First-principles data

(11-20)-oriented ordered InP0.75Sb0.25 surface in #160, 10.7 Å thick by LDA => electron affinity (EA) 4.4 eV
(100)-oriented YRh2B2C surface in #139, 9.4 Å thick by HSE06 (remark: doubtful: it includes the strain energy of another functional's geometry) => γ_surf 2.0 J m⁻²
famatinite-type In0.25Ga0.75P, substitutional Cd on the In site, substituted fraction x = 1/4 by HSE06 (remark: doubtful: it includes the strain energy of another functional's geometry) => energy of substitution 1.5 eV
W3CrCN3 in #156, neutral native N interstitial, 32-atom simulation cell by r2SCAN+rVV10 => density of states within about 0.4 eV of the Fermi energy 0.432 states/eV per atom
P2Se in #11, substitutional S on the Se site, substituted fraction x = 1/8 by HISS => computed maximum gap around the Fermi energy 0.848 eV, computed E_gap (HOMO-LUMO) 0.848 eV
(110)-oriented Ni4ZnAl3 surface in #123, 4.0 Å thick by GGA-PBEsol => γ_surf 1.8 J m⁻²
Y4AlSiNO8 in #14, substitutional S on the N site, substituted fraction x = 1/4 by HSE06 => length of lattice vector a 7.681 Å, lattice parameter b 10.43 Å, c 10.82 Å, average distance from the dopant site to its 2 nearest neighbors 2.235 Å, relative change in volume per atom 1.545 %
YSc2Pd4Zn in R-3m, La substituting for Y, 1 in 4 by r²SCAN => density of states within about 0.4 eV of the Fermi energy 0.588 states/eV per atom
Hg3S2F2 in #199, neutral native F interstitial, 28-atom simulation cell by TM => net μ_spin per cell 1 μ_B, maximum spin magnetic moment on a single atom 0.342 μ_B
Y3Ru4Bi in #12 by WC => density of states within about 0.4 eV of the Fermi energy 0.699 states/eV per atom
(0001)-oriented VRu3 surface in #194, 6.3 Å thick by r2SCAN+SOC => density of states within about 0.2 eV of the Fermi energy 1.153 states/eV per atom
(001)-oriented Y2Pt2In3 surface in #12, 20.3 Å thick by GGA-PBEsol => γ_surf 1.1 J m⁻²
La3ScSn12 in #123, neutral Sn vacancy (site 1 of 5), 32-atom simulation cell by r2SCAN+SOC => density of states within about 0.4 eV of the Fermi energy 0.524 states/eV per atom
Zr4Pd3PtSnGeSi2 in Cm by HSE06 => average distance d_avg from Pt to the 8 nearest atoms 2.668 Å, average distance d_avg from Pd to the 8 nearest atoms 2.663 Å
(11-20)-oriented Ba2Pd6GaAl surface in #148, 6.6 Å thick by GGA-PBEsol => computed electronic band gap 0.0 eV
Fe2Pt2PdNi in Cm by r²SCAN => volume 14 Å³ per atom
LaGa3Al in I4mm by GGA-PBEsol => formation enthalpy -0.5 eV atom⁻¹
CaNbRh2, film, in (110) orientation,, roughly 9 angstroms thick, using the ordered phase's crystallographic axes, outermost calcium atoms replaced by lithium by rev-vdW-DF2 => density of states within about 0.2 eV of the Fermi energy 1.000 states/eV per atom
Sc2O2ClBr in Pmm2, sheet, 3 layers by r2SCAN+D3(BJ)-ATM => cleavage energy 0.2 J m⁻²
Zr5Sb3P in #193 by r²SCAN => density of states within about 0.4 eV of the Fermi energy 0.542 states/eV per atom
HfCu4Al in #216, substitutional Au on the Cu site, substituted fraction x = 1/16 by mBEEF => density of states within about 0.4 eV of the Fermi energy 0.425 states/eV per atom
YTaO4 in #109 by GW (G0W0 from PBEsol) => computed electronic band gap 4.9 eV [observed: YTaO4 (phase not stated): optical gap 5.1 eV (undoped, absorption and luminescence spectra)]
ordered Fr2Sb0.5As2.5 in #8 by GGA-PBEsol => hole effective mass (harmonic mean over directions) 0.426 m0, mixing energy relative to Fr2Sb3 and Fr2As3 in the Fmmm structure 8.893 meV/atom
In4Al3P7 in #160, neutral native Al interstitial, 42-atom supercell, elemental reference states by HSE06 (remark: doubtful: it includes the strain energy of another functional's geometry) => energy of formation 3.6 eV